Computed values

Calculations on Rh8Ge [I4/mmm] (+1.5% biaxial strain in the (110) plane) with r²SCAN yield a volume per atom of 13.9 Å^3/atom.

With GGA-PBEsol, we obtain for cubic perovskite thallium manganese fluoride (-1% [001] uniaxial strain) a volume per atom of 14.8 Å^3/atom.

Calculations on Pt₅Ag₃ [Amm2, No. 38] with PET-OMat-S (machine-learned potential) yield a volume per atom of 16.2 Å^3/atom.

Calculations on Nb₄W₅ [P3̄m1, No. 164] with WC yield a volume per atom of 16.4 Å^3/atom.

Calculations on InGa3Al2As2Sb4 [P1] (+2% uniaxial strain along [010]) with GGA-PBEsol yield a theoretical E_gap of 0.16 eV.

With r²SCAN, we obtain for TmBi₂O₄Cl [P4/mmm, No. 123] a DOS near EF (about ±0.2 eV) of 0.647 states/eV per atom, a spin polarization ratio near the Fermi energy of -100 % and a maximum local spin moment of 1.864 Bohr magnetons.

Calculations on Mo4Ag [I4/m] with SevenNet-l3i5 (machine-learned potential) yield a VRH shear modulus G of 42.55 GPa, a Hill Young's modulus EH of 119.6 GPa, a C11 of 263.7 GPa, a C12 of 175.0 GPa, a C13 of 181.3 GPa and a C33 of 287.1 GPa.

With optB88-vdW, we obtain for RePt₃ [P6₃/mmc, No. 194] (remark: doubtful) a DOS near EF (about ±0.2 eV) of 0.944 states/eV per atom.

Calculations on BaSrCuO2F2 [Cmcm] with r2SCAN-L yield a DOS near EF (about ±0.4 eV) of 0.135 states/eV per atom.

With GGA-PBEsol, we obtain for Sc₃SnO₂ [P6₃/mmc, No. 194] a C33 of 222.2 GPa, a C44 of 87.78 GPa, a Voigt-Reuss-Hill Poisson ratio ν_VRH of 0.245, a speed of sound (longitudinal, polycrystalline) of 6.597 km/s, a polycrystalline transverse sound velocity of 3.834 km/s and an elastic Debye temperature θD of 521.3 K.

With r2SCANh, we obtain for C₅H₁₀N₂O₂ [C2/c, No. 15] a theoretical lowest direct band-gap energy E_dir of 6.660 eV.

Calculations on MnPt6In [P4/mmm] (+1.8% shear strain between [110] and [001]) with r²SCAN yield a DOS near EF (about ±0.2 eV) of 0.755 states/eV per atom, a spin polarization ratio near the Fermi energy of 14.28 %, a maximum local spin moment of 4.046 Bohr magnetons, an elastic strain energy of 1.381 meV per atom and a shear stress of 1.576 GPa.